r2SCAN meta-GGA run on O vacancy with 2 N in place of 2 O beside it near the interface of amorphous Al2O3 on β-Ga2O3(-201), in the amorphous Al₂O₃, 1.1 Å away from interface 1 (remark: one site in one model; one charge is only metastable; involves a charge at which two N have bonded as N2 or its anion; the defect moves or rebonds away from this site; includes a wider rearrangement of the stack; the same calculation in HSE06 missed its lab check) finished: (+3/+2) charge transition level above the VBM of β-Ga₂O₃ = -0.54 eV